First-principles data

compound, symmetry, case, theory, remark, lowest eigenvalue of the elastic dipole tensor in charge state 0 (positive for lattice expansion) [eV], intermediate eigenvalue of the elastic dipole tensor in charge state 0 (positive for lattice expansion) [eV], "highest principal component of the elastic dipole tensor, P_max (charge state 0, positive for expansion of the host) [eV]"
alpha-quartz SiO2, No. 154, "Al_Si-K_i, lowest formation energy configuration for each q", hybrid DFT (HSE06), depends on the cell's size; not checked against measurements, 5.9, 7.0, 13.0